Simulation summary

| Formula | Symmetry | Theory | Calculated minimum vertical gap between the valence and conduction bands [eV] |
|---|---|---|---|
| TlSnTe2 (thallium tin telluride) | I-42m, no. 121 | DFT-HSE06 | 0.97 |
| Sr2ZnWO6 | C2/m | DFT-r2SCAN | 3.59 |
| Na2PdH6 (sodium palladium hydride) | P42/mnm, no. 136 | DFT-HSE06 | 4.66 |
| Na2SnTeO6 | P21/c, no. 14 | DFT-r2SCAN | 2.08 |